With MS1, we obtain for PVO4 [Cmcm, #63] (remark: doubtful: it includes the strain energy of another functional's geometry) an E_f of -2.0 eV per atom.
Calculations on CdZn3S4 [P-4m2, #115] with HSE06 (remark: doubtful: it includes the strain energy of another functional's geometry) yield an E_f of -0.9 eV per atom.
Calculations on HfZr3Sn2As2 [P3m1] with r²SCAN-L yield an E_f of -0.8 eV per atom.
Calculations on TaNi4Al3 [P4/mmm, #123] with PET-OMat-S (machine-learned potential) yield an E_f of -0.5 eV per atom.
Calculations on Pt2Ni2GeSi3 [Pm] with PBEsol yield an E_f of -0.6 eV per atom.
Calculations on GdLa2O4Cl [P4/mmm, #123] with HSE06 yield an E_f of -3.4 eV per atom.
Calculations on ZrMoSnS6 [Cm, #8] with rev-vdW-DF2 yield an E_f of -0.9 eV per atom.
Calculations on LaZnHfAs3 [P2_1/m, #11] with r2SCAN yield an E_f of -1.1 eV per atom.
With PET-OMat-S (machine-learned potential), we obtain for Ti4NiAl5 [P4/mmm] an E_f of -0.5 eV per atom.
Calculations on Sn8Bi2AsP3 [Pm, #6] with r2SCAN yield an E_f of 0.1 eV per atom.
With rev-vdW-DF2, we obtain for Sn3TeS3Se2 [P3m1, #156] an E_f of -0.3 eV per atom.
Calculations on Cr2GaN [R3m, #160] (FM ordering) with SOGGA yield an E_f of -0.4 eV per atom.